{"formula": "Zn₂Pt₂AgLa", "sg": "Cccm", "xc": "vdW-DF3-opt1", "formation energy [eV atom⁻¹]": -0.62}
{"formula": "CdNaRbF₆", "sg": "P312", "case": "+1.5% shear strain between [11-20] and [0001]", "xc": "r2SCAN+D3(BJ)", "average DOS within approximately ±0.2 eV of the Fermi level [states/eV per atom]": 1.218}
{"formula": "AgSO₄", "sg": "P-1", "case": "+3% biaxial strain in the (010) plane, other dimensions held", "xc": "PBEsol", "lowest zone-centre optic mode frequency (negative when imaginary) [cm-1]": 61.94}
{"formula": "Pb₃GeSn₂", "sg": "P3m1", "xc": "LAK", "average DOS within approximately ±0.2 eV of the Fermi level [states/eV per atom]": 0.167}
{"formula": "RbICl₂", "sg": "R-3m", "xc": "rMS-RPBEl", "computed E_gap [eV]": 2.79}
{"formula": "Zr₃Ti", "sg": "Pmm2", "xc": "rVV10", "remark": "doubtful: it includes the strain energy of another functional's geometry", "formation energy [eV atom⁻¹]": 0.06}
{"formula": "OsScLa", "sg": "P4/nmm", "xc": "HSE06", "computed E_gap [eV]": 0.00}
{"formula": "ZrNb2ReS8", "sg": "P3m1", "xc": "HISS", "computed E_gap [eV]": 0.00}
{"formula": "KSbTe₂", "sg": "R-3m", "xc": "r2SCAN", "remark": "doubtful", "orientationally averaged effective hole mass (harmonic average) [m₀]": 1.008}
{"formula": "PbIn₂CaBr₆", "sg": "R3", "case": "+3% uniaxial strain along [0001]", "xc": "r2SCAN", "lowest zone-centre optic mode frequency (negative when imaginary) [cm-1]": 32.48, "average ε∞": 3.951, "long-wavelength refractive index n∞ averaged over polarisation directions": 1.988, "birefringence (ne − no)": -0.023}
{"formula": "BeAgAuSiS4", "sg": "I-4", "xc": "PBEsol", "V/N [Å³/atom]": 18.4}
{"formula": "Ga₂BP₃", "sg": "P3m1", "case": "-2.4% uniaxial strain along [0001]", "xc": "PBEsol on HSE06 bands+SOC", "orientation-averaged electron mobility at room temperature [cm2/V·s]": 211.7, "μn (∥ stress, 300 K) [cm2/V·s]": 14.81, "mean electron mobility transverse to the applied stress at room temperature [cm2/V·s]": 310.1, "300 K hole mobility μp, avg. over crystal directions [cm2/V·s]": 476.9, "hole mobility parallel to the applied stress at room temperature [cm2/V·s]": 232.7, "mean hole mobility transverse to the applied stress at room temperature [cm2/V·s]": 598.9}
{"formula": "VPd2Pt", "sg": "P4/mmm", "xc": "HISS", "remark": "without LO-TO splitting", "highest-frequency Γ mode without LO–TO splitting [cm-1]": 215}
{"formula": "OsP4", "sg": "C2221", "xc": "LDA+U", "compression modulus [GPa]": 180}
{"formula": "Au₂Pt₃", "sg": "P-3m1", "xc": "LAK", "computed E_gap [eV]": 0.00}
{"formula": "Ba3AlO4F", "sg": "I4/mcm", "xc": "r2SCAN", "V/N [Å³/atom]": 16.7}
{"formula": "Mg₃NBi", "sg": "Pm-3m", "xc": "GAM", "speed of sound (longitudinal, polycrystalline) [km s⁻¹]": 4.771, "transverse elastic wave velocity in the polycrystal [km s⁻¹]": 2.875, "Debye temperature (elastic) [K]": 360.7}
{"formula": "HfZnSb", "sg": "P4/nmm", "xc": "PBEsol", "lowest zone-centre optic mode frequency (negative when imaginary) [cm-1]": 84.03}
{"formula": "In₄Sb₃Bi", "sg": "P-43m", "case": "+1.5% biaxial strain in the (001) plane", "xc": "LDA+SOC", "lowest zone-centre optic mode frequency (negative when imaginary) [cm-1]": 31.23}
{"formula": "Al₅GaSb₆", "sg": "Pmm2", "xc": "PBEsol", "transverse elastic wave velocity in the polycrystal [km s⁻¹]": 2.569, "Debye temperature (elastic) [K]": 276.3}
{"formula": "CdPb₃Se₂Te₂", "sg": "R-3m", "xc": "GFN1-xTB (tight binding)", "elastic modulus C44 [GPa]": 35.03, "νH": 0.355, "speed of sound (longitudinal, polycrystalline) [km s⁻¹]": 3.445, "transverse elastic wave velocity in the polycrystal [km s⁻¹]": 1.634, "Debye temperature (elastic) [K]": 180.8}
{"formula": "TiTe₂", "sg": "R3m", "xc": "r2SCAN+D3(BJ)", "lowest zone-centre optic mode frequency (negative when imaginary) [cm-1]": 74.29}
{"formula": "GaNiPtHf", "sg": "F-43m", "xc": "PET-OMat-S (machine-learned potential)", "remark": "without LO-TO splitting", "highest-frequency Γ mode without LO–TO splitting [cm-1]": 156}
{"formula": "Zn₂CdS₂Se", "sg": "C222", "xc": "PET-MAD-S 1.6 (machine-learned potential)", "lowest zone-centre optic mode frequency (negative when imaginary) [cm-1]": 34.88}